Simulation summary

crystal  system  method  remark  thermodynamic transition level ε(+1/0) relative to the valence band maximum of amorphous InGaZnO₄ [eV]
C_O + H near the interface of amorphous SiO₂ on amorphous InGaZnO₄  at a depth of 1.7 Å in amorphous InGaZnO₄ from interface 1  TASK  one site in one model; a metastable level in HSE06; the passivant doesn't stay bonded at the defect; includes a wider rearrangement of the stack; its depth differs with its charge; the same calculation in HSE06 missed its lab check  1.46